formula  symmetry  system  theory  remark  γ_surf [J/m^2]
(111)-oriented Mn4Ir7Ge6 surface  Im-3m  -  DFT (r2SCAN)  -  1.64
(10-11)-oriented SeF6 surface  R-3  -  r2SCAN+rVV10  -  0.10
(10-11)-oriented Ca2Rh3Zn surface  R-3m  -  DFT (r2SCAN)  -  1.36
BeZnSi2As4  I-4  (121) surface  DFT (r2SCAN)  -  0.97
(001)-oriented Pt5GeP surface  P4/mmm  -  DFT (r2SCAN)  perhaps lowered by a distortion  1.05
(0001)-oriented La3CuSnS7 surface  P63  -  DFT (r2SCAN)  may be polar  0.73
CuIn3Al8Sb12  P1  (11-1) surface  r2SCAN+rVV10  -  0.72
(210)-oriented VCr surface  Pm-3m  spin-paired calculation  DFT-PBEsol  -  3.51